Simulation summary

When the reaction SiH2* → SiH* + H* (decomposition of an adsorbed fragment; the group's H moves to a surface Si atom that is two bonds from its site) bridging the two atoms of one dimer (Si and Si) on otherwise clean Si(001)-2×1, strained by +3.0% in its plane (2.51 nm² cell) is calculated with r²SCAN+rVV10 (remark: a bare dimer is flat rather than buckled in some state; on this stretched face a flat dimer may be lower), the transition-state interatomic distance of the H–Si bond made in the reaction is 1.68 Å, the transition-state interatomic distance of the Si–H bond broken in the reaction is 2.08 Å and the lower bound on ν$_{imag}$ at the transition state is 821 cm^-1.